Calculated properties

Crystal	System	Theory	Remark	Result
Si-terminated (021) surface of C49-TiSi₂ containing one Cl-on-Ti point defect at a depth of 4.2 Å	axes a < c < b, Cl relaxes off the site	rev-vdW-DF2	the real surface would probably be partly covered by its own adatoms	height of Cl relative to the top atomic plane of the clean surface -4.42 Å; off-center displacement of Cl 0.89 Å; closest chlorine–silicon contact distance 2.39 Å; Bader effective charge of Cl -0.92 e; maximal displacement magnitude among host atoms 0.47 Å
Cl in place of one Al atom 5.8 Å below the Al-terminated RuAl(100) surface	-	rev-vdW-DF2	-	height of Cl relative to the top atomic plane of the clean surface -5.43 Å; off-center displacement of Cl 0.37 Å; closest chlorine–ruthenium contact distance 2.35 Å; closest chlorine–aluminum contact distance 2.76 Å; Bader effective charge of Cl -0.45 e; maximal displacement magnitude among host atoms 0.15 Å